DFT results

- alpha-Al₂O₃ (space group R3̄c, No. 167), N_{O}–Ga_{Al} pair, charge +2, spin 1/2, about C1 symmetry, nucleus: Al with 5 O at 1.84 to 1.98 Å and 1 N at 1.96 Å, 1.96 Å from the atom with the most spin: HSE06 (remark: the isotropic part lacks core polarization) ²⁷Al isotropic hyperfine coupling constant -19.8 MHz, axial part b of the aluminum-27 hyperfine interaction (A∥ = A_iso + 2b) 0.53 MHz
- wurtzite AlN (space group P63mc), S on N's site, charge 0, spin 1/2, about Cs symmetry, nucleus: Al with 4 N at 1.86 to 1.90 Å, 4.99 Å from the atom with the most spin, mean of 2 alike: r2SCAN on HSE06 geometries (remark: the isotropic part lacks core polarization) ²⁷Al isotropic hyperfine coupling constant 40.8 MHz, axial part b of the aluminum-27 hyperfine interaction (A∥ = A_iso + 2b) 1.49 MHz